First-principles data

PBEsol on HSE06 geometries predicts that a gallium-on-aluminum substitution neighboring a chlorine-on-oxygen substitution in corundum (alumina) (charge 0, spin 1/2, about C1 symmetry, nucleus: Al with 5 O at 1.78 to 2.00 Å and 1 Cl at 2.13 Å, 4.18 Å from the atom with the most spin) (remark: this charge is never the stable one) has a ²⁷Al nuclear quadrupole coupling constant (NQCC) of -4.59 MHz and a Voronoi spin population of the atom of 0.005 electrons.
DD-PBE0 on HSE06 geometries gives interstitial hydrogen neighboring a titanium-on-aluminum substitution in wurtzite aluminum nitride (space group P63mc, No. 186) (charge +1, spin 1/2, about Cs symmetry, nucleus: Al with 4 N at 1.86 to 1.98 Å and 1 H at 2.08 Å, 3.07 Å from the atom with the most spin) (remark: this charge is never the stable one) a ²⁷Al nuclear quadrupole coupling constant (NQCC) of 12.6 MHz and a Voronoi spin population of the atom of 0.004 electrons.